First-principles data

| crystal | case | theory | remark | E_ads before reaction (negative = bound) [eV] | energy change of reaction, separated reactants to products after desorption [eV] | reaction energy before product desorption, relative to the separated reactants [eV] | ΔE_des of the gaseous product [eV] |
|---|---|---|---|---|---|---|---|
| α-cristobalite SiO2(101) with an F coverage of 4.9 nm⁻² | ligand transfer F* + Sn(CH3)4 → CH3* + SnF(CH3)3, which hands CH3 to a top Si atom (originally bonded to 3 O and 1 F), 1.63 nm² surface cell | RPBE//r2SCAN+rVV10 | not checked against measurements | 0.36 | 0.20 | 0.52 | -0.32 |